DFT results

* hydroxylated α-cristobalite SiO<sub>2</sub>(101) (single silanols, 4.9 OH/nm²), reaction O-SiHMe(OEt)* + H2O → O-SiHMe(OH)* + EtOH (co-reactant's ligand exchange; following O-H* + SiHMe(OEt)2 → O-SiHMe(OEt)* + EtOH; the grafted Si is bonded to one O of the surface), slab area 1.63 nm² per cell: HSE06-D3(BJ)//r2SCAN+rVV10 (remark: r2SCAN+rVV10 missed its lab check on barriers; a higher saddle may lie on the way) barrier height ΔE‡ referenced to the adsorbed reactant state 1.31 eV, TS energy relative to isolated reactants 0.54 eV, backward activation energy from the adsorbed product complex 1.32 eV